Simulation summary

formula  space group  functional  remark  ΔH<sub>f</sub> [eV atom⁻¹]  experiment
BaSrCa<sub>2</sub>S<sub>4</sub>  Cmmm  DFT (PBEsol)  -  -2.13  -
Ga<sub>2</sub>AlP<sub>2</sub>N  Cm  DFT (PBEsol)  -  -0.46  -
LaY<sub>2</sub>F<sub>3</sub>At<sub>6</sub>  Cm  BEEF-vdW  -  -2.38  -
HfWZn<sub>4</sub>  F-43m  PET-OMat-S (machine-learned potential)  -  -0.07  -
Sr<sub>2</sub>ScAuO<sub>6</sub>  Fm-3m  DFT (PBEsol)  -  -2.18  -
Na2CuRhCl6  R3  DFT (PBEsol)  -  -1.10  -
Ni<sub>5</sub>GeSn  P4/mmm  r2SCAN+rVV10  -  -0.14  -
Mg6Ag2Pd  P-3m1  hybrid DFT (HSE06)  doubtful: it includes the strain energy of another functional's geometry  -0.29  -
In<sub>2</sub>Ga<sub>2</sub>AlAs<sub>5</sub>  R3m  r2SCAN+SOC  -  -0.44  -
SrCl2  Pnma  PET-OMAD-S+D3(BJ) (machine-learned potential)  -  -2.66  SrCl2 (Fm-3m): formation enthalpy = -829 kJ/mol (298 K)
Au<sub>3</sub>Hg<sub>2</sub>  I4/mmm  DFT (LDA)  doubtful: it includes the strain energy of another functional's geometry  0.07  -
HfV<sub>2</sub>C  Cmmm  hybrid DFT (HSE06)  doubtful: it includes the strain energy of another functional's geometry  -0.45  -
Au<sub>2</sub>HgGeTe<sub>4</sub>  I-42m  mBEEF  -  -0.18  -
PbGe<sub>2</sub>SSe<sub>2</sub>  P-3m1  LAK  doubtful: it includes the strain energy of another functional's geometry  -0.19  -
In<sub>4</sub>PNSb<sub>2</sub>  Amm2  DFT (LDA)  -  0.05  -
PbGe<sub>3</sub>  I-42d  DFT (LDA)  -  0.16  -